Computed values

| formula | symmetry | theory | formation enthalpy [eV atom⁻¹] | observed |
|---|---|---|---|---|
| Ga5KRh4 | P4/nmm | r2SCAN+rVV10 | -0.53 | - |
| N6Nb2Ti3 | Cmmm | r2SCAN | -1.57 | - |
| F2GaH2N | Cc | r2SCAN | -1.56 | - |
| CsHSe | Cmc21 | HSE06 | -0.79 | CsHSe (Pm-3m): formation enthalpy -36.7 kcal/mol (298 K) |
| Li22Be10O21 | C2 | r2SCAN | -2.34 | - |
| hexagonal NiTe | - | r2SCAN | -0.15 | formation enthalpy -37.6 kJ/mol (NiAs type, 298 K) |
| Ba2CsF13LiN3Th4 | Cmmm | r2SCAN+rVV10 | -3.72 | - |
| AgBaO4P | P21/c | r2SCAN | -2.40 | - |